Calculated properties

r2SCAN with HSE06 band edges predicts that a Ho-on-Cu substitution in barium copper tin sulfide (P3_121) (in the growth that favours it most) (remark: further charges may be stable) has a defect formation enthalpy with the Fermi energy at midgap of 2.88 eV.
r2SCAN with HSE06 band edges predicts that a substitutional neodymium impurity at the scandium site (NdSc) in scandium oxysulfide (P6_3/mmc, No. 194) (in the growth environment that most promotes this defect) has a defect formation enthalpy with the Fermi energy at midgap of 1.10 eV.
r2SCAN with HSE06 band edges gives interstitial O in Cd3(AsO4)2 (P21/c) (in the growth that favours it most) a defect formation enthalpy with the Fermi energy at midgap of 2.55 eV.
r2SCAN with HSE06 band edges predicts that a substitutional holmium impurity at the cadmium site (HoCd) in CdCu2GeSe3S (Cm, No. 8) (in the growth environment that most promotes this defect) has a defect formation enthalpy with the Fermi energy at midgap of 1.30 eV.
r2SCAN+rVV10 with HSE06 band edges predicts that a substitutional sulfur impurity at the nitrogen site (SN) in C22H12N4 (P-1, No. 2) (2i, frac. coords. 0.39 0.5 0.82, atomic μ fixed by the host's decomposition phases) (remark: further charges may be stable) has a defect formation enthalpy with the Fermi energy at midgap of 0.62 eV.
r2SCAN+rVV10 with HSE06 band edges gives Te on Zn's site in Zn2TeSe (P3m1) (site 1b at 1/3 2/3 0.47, in the growth that favours it most) a defect formation enthalpy with the Fermi energy at midgap of 2.37 eV.
r2SCAN with HSE06 band edges predicts that a substitutional nitrogen impurity at the oxygen site (NO) in NbO5As (P4/n, No. 85) (at (0.05, 0.7, 0.77), Wyckoff 8g, synthesis conditions most conducive to this defect) (remark: further charges may be stable) has a defect formation enthalpy with the Fermi energy at midgap of 4.13 eV.
r2SCAN with HSE06 band edges predicts that Ga vacancy in Ga3AlN4 (Cm) (site 2a at 0.25 0 0.58, in the growth that favours it most) has a defect formation enthalpy with the Fermi energy at midgap of 6.84 eV.
r2SCAN with HSE06 band edges predicts that a silicon-site vacancy (VSi) in iron disilicide (Cmce, No. 64) (at (0.13, 0.23, 0.45), Wyckoff 16g, synthesis conditions most conducive to this defect) (remark: further charges may be stable) has a defect formation enthalpy with the Fermi energy at midgap of 2.17 eV.
r2SCAN+rVV10 with HSE06 band edges gives Mo on Ta's site in Ta2PdS6 (C2/m) (in the growth that favours it most) a defect formation enthalpy with the Fermi energy at midgap of 0.98 eV.
r2SCAN with HSE06 band edges gives a substitutional chlorine impurity at the sulfur site (ClS) in HfEr2S5 (Pnma, No. 62) (8d site (0.1, 0.04, 0.66), growth conditions most favorable to the defect) a defect formation enthalpy with the Fermi energy at midgap of -0.09 eV.
r2SCAN+rVV10 with HSE06 band edges predicts that a substitutional nitrogen impurity at the tellurium site (NTe) in AlInCu2Te4 (I-4, No. 82) (in the growth environment that most promotes this defect) has a defect formation enthalpy with the Fermi energy at midgap of 3.11 eV.
r2SCAN with HSE06 band edges gives a substitutional titanium impurity at the tantalum site (TiTa) in barium yttrium tantalate (Fm-3m, No. 225) (in the growth environment that most promotes this defect) (remark: The perfect crystal gains by a distortion that a defect or a carrier set off in another calculation, so it is probably unstable at 0 K, and these numbers are for the undistorted form) a defect formation enthalpy with the Fermi energy at midgap of -0.50 eV.
r2SCAN with HSE06 band edges gives Cd on Ag's site in AgCd2GaS4 (Pmn21) (in the growth that favours it most) (remark: further charges may be stable) a defect formation enthalpy with the Fermi energy at midgap of -0.17 eV.
r2SCAN with HSE06 band edges predicts that an aluminum-site vacancy (VAl) in Al2Fe3Si3 (P-1, No. 2) (Wyckoff position 2i (0.41, 0.67, 0.05), at the chemical potential limit that most favours the defect) has a defect formation enthalpy with the Fermi energy at midgap of 1.59 eV.
r2SCAN+rVV10 with HSE06 band edges predicts that a silver antisite on the indium site (AgIn) in In2AgPSe2 (I-4m2, No. 119) (in the growth environment that most promotes this defect) (remark: further charges may be stable) has a defect formation enthalpy with the Fermi energy at midgap of 1.64 eV.
r2SCAN with HSE06 band edges gives a magnesium-site vacancy (VMg) in orthorhombic magnesium metasilicate perovskite (in the growth environment that most promotes this defect) (remark: further charges may be stable) a defect formation enthalpy with the Fermi energy at midgap of -1.16 eV.
r2SCAN+rVV10 with HSE06 band edges predicts that a substitutional nitrogen impurity at the sulfur site (NS) in Sc2TeS2 (Immm, No. 71) (in the growth environment that most promotes this defect) (remark: further charges may be stable) has a defect formation enthalpy with the Fermi energy at midgap of 0.86 eV.
r2SCAN with HSE06 band edges gives a substitutional cobalt impurity at the silicon site (CoSi) in zincblende Ge0.5Si0.5 (in the growth environment that most promotes this defect) a defect formation enthalpy with the Fermi energy at midgap of 2.84 eV.
r2SCAN with HSE06 band edges predicts that a substitutional tellurium impurity at the antimony site (TeSb) in Sr2Sb2O2Se3 (C2/m, No. 12) (in the growth environment that most promotes this defect) (remark: further charges may be stable; By its imaginary polar vibration the perfect crystal would distort at 0 K, and these numbers are for the undistorted form) has a defect formation enthalpy with the Fermi energy at midgap of 0.86 eV.
r2SCAN with HSE06 band edges predicts that a substitutional nitrogen impurity at the oxygen site (NO) in barium disilicate (Pnma, No. 62) (Wyckoff position 4c at (0.34, 0.25, 0.04), growth conditions giving the defect its lowest formation energy) (remark: further charges may be stable) has a defect formation enthalpy with the Fermi energy at midgap of 1.81 eV.
r2SCAN+rVV10 with HSE06 band edges gives a scandium-site vacancy (VSc) in ScAgSrTe3 (Pnma, No. 62) (in the growth environment that most promotes this defect) (remark: further charges may be stable) a defect formation enthalpy with the Fermi energy at midgap of 0.95 eV.
r2SCAN with HSE06 band edges predicts that a substitutional selenium impurity at the arsenic site (SeAs) in Ga2CaAs2 (P6_3/mmc, No. 194) (in the growth environment that most promotes this defect) has a defect formation enthalpy with the Fermi energy at midgap of 1.89 eV.
r2SCAN with HSE06 band edges gives In on Y's site in Y2ScInS6 (R3) (site 3a at 0 0 0.5, in the growth that favours it most) a defect formation enthalpy with the Fermi energy at midgap of 0.06 eV.
r2SCAN with HSE06 band edges predicts that a magnesium antisite on the beryllium site (MgBe) in BeMgS2 (I-42d, No. 122) (in the growth environment that most promotes this defect) has a defect formation enthalpy with the Fermi energy at midgap of 0.27 eV.
r2SCAN with HSE06 band edges gives an oxygen self-interstitial (O_i) in Ruddlesden-Popper HfSr2O4 (I4/mmm, No. 139) (in the growth environment that most promotes this defect) (remark: further charges may be stable; The perfect crystal gains by a distortion that a defect or a carrier set off in another calculation, so it is probably unstable at 0 K, and these numbers are for the undistorted form) a defect formation enthalpy with the Fermi energy at midgap of 0.46 eV.
r2SCAN with HSE06 band edges gives a scandium antisite on the strontium site (ScSr) in Sc2SrS4 (Pnma, No. 62) (in the growth environment that most promotes this defect) (remark: further charges may be stable) a defect formation enthalpy with the Fermi energy at midgap of 0.48 eV.
r2SCAN with HSE06 band edges predicts that Al on Zn's site in BaLa2ZnS5 (I4/mcm) (in the growth that favours it most) has a defect formation enthalpy with the Fermi energy at midgap of -0.79 eV.
r2SCAN with HSE06 band edges predicts that a magnesium-site vacancy (VMg) in ordered Mg0.5Hg0.5O (R-3m, No. 166) (in equilibrium with the host's decomposition products) (remark: further charges may be stable) has a defect formation enthalpy with the Fermi energy at midgap of 4.50 eV.
r2SCAN with HSE06 band edges gives a silicon antisite on the nitrogen site (SiN) in Si2CN4 (Aea2, No. 41) (Wyckoff site 8b, x = 0.03, y = 0.09, z = 0.06, at equilibrium with the host's decomposition phases) (remark: further charges may be stable) a defect formation enthalpy with the Fermi energy at midgap of 7.36 eV.
r2SCAN+rVV10 with HSE06 band edges predicts that a substitutional tellurium impurity at the iodine site (TeI) in Tc3Se4I (P2_1/c, No. 14) (in the growth environment that most promotes this defect) has a defect formation enthalpy with the Fermi energy at midgap of 0.09 eV.
r2SCAN with HSE06 band edges gives a substitutional cobalt impurity at the indium site (CoIn) in Ti2In2O7 (C2/m, No. 12) (in the growth environment that most promotes this defect) (remark: further charges may be stable) a defect formation enthalpy with the Fermi energy at midgap of 1.26 eV.